When the band of the O-H stretch of weakly hydrogen-bonded OH bonded to Si (one mode per cell) at the reacting site before the step O-SiMe3* + SiH2(NEt2)2 → O-SiH2(NEt2)* + SiMe3(NEt2) (earlier: SiMe3(NMe2) binds at O-H and loses NMe2 as HNMe2) on Q³ α-cristobalite SiO2(101) surface (4.9 SiOH nm⁻²) (1.6 nm² cell) is calculated with rev-vdW-DF2, the mean bond distance of the stretching bonds is 0.981 Å. We ran r²SCAN+rVV10 on the band of the Ru-C stretch of C bonded to O and Ru (2 modes per cell) at the reacting site after the step W(CO)5* → W(CO)4* + CO* (earlier: W(CO)6 dissociates at its bond to CO) on Ru(0001) (clean) (1.0 nm² cell) (remark: the product may have lower forms) and found that its mean bond distance of the stretching bonds is 1.887 Å and its Cartesian spring constant between the bonded atoms along the internuclear axis is 10.1 eV/Å². When the reaction HF(g) → HF(surface, split or whole) on TiO2(001) (anatase, initially bare) after HF adsorption to a surface coverage of 3.1 per square nanometer (1.28 nm² cell) is calculated with r²SCAN+rVV10 (remark: not checked against measurements; a rebuilt layer, which a real surface needn't reach; the starting surface has a lower form), the average reaction energy from zero to this coverage is -2.26 eV and the mean ΔE_rxn from 1.6 nm⁻² up to this coverage is -1.91 eV. We ran rev-vdW-DF2 on the reaction Ir(MeCp)(cod)* → Ir(cod)* + (MeCp)* on Ir(211) precovered with 5.5 H per nm² (1.82 nm² cell, cod: 1,5-cyclooctadiene) (remark: this method missed its lab check on clean surfaces' barriers; an adsorbate's ring lies on the surface, and has nearly left its metal) and found that its intrinsic activation energy of the surface step, from the adsorbed reactant is 0.00 eV. When a nearest-neighbor Mg_C–Sn_C pair in cubic diamond (carbon) (charge -1, spin 1/2, about C1 symmetry, nucleus: C with 4 C at 1.47 to 1.57 Å, 2.38 Å from the atom with the most spin) is calculated with r²SCAN on HSE06 geometries, the Voronoi spin population of the atom is 0.014 electrons. When the activated complex in the gas-phase protolytic reaction between ReCl5 and N2H4 that yields Re(NH2NH)Cl4 and HCl (triplet path) is calculated with ωB97X-D3(BJ), the H···Cl separation in the nascent bond is 1.52 Å and the Mayer bond order of the forming H-Cl bond is 0.56. We ran rev-vdW-DF2 on the band of the O-H stretch of hydrogen-bonded OH bonded to Hf and Si (the higher in wavenumber of 2 such; one mode per cell) at the reacting site after the step O-H* + Hf(NMe2)4 → O-Hf(NMe2)3* + HNMe2 on (0001)-oriented SiC (4H polytype) with one OH bonded to each uppermost silicon atom (1.0 nm² cell) (remark: an idealized termination; the product may have lower forms) and found that its band position (harmonic approximation) is 3402 cm^-1. We ran r2SCAN on an O atom (neighbours Ga at 2.01 Å (which has 5 O), Ga at 2.02 Å (5 O), In at 2.22 Å (6 O), In at 2.25 Å (4 O); 4.38 Å from the defect) at an O vacancy holding one H (charge 0; as H on metal; the missing O was bonded to 1 In and 2 Ga; nearest metals In at 2.1 Å, Ga at 2.1 Å, Ga at 2.2 Å, Ga at 3.1 Å and In at 3.4 Å) in amorphous indium gallium oxide with an atomic In:Ga ratio of 1:1 (remark: not checked against measurements; a learned potential made the glass; this form is never the stable one in HSE06) and found that its isotropic ¹⁷O hyperfine constant a_iso is -42.1 MHz, its ¹⁷O hyperfine coupling A_xx (smallest-magnitude principal value) is -31.5 MHz, its intermediate-magnitude ¹⁷O A-tensor principal component is -31.7 MHz and its principal ¹⁷O hyperfine coupling constant of largest magnitude is -63.2 MHz.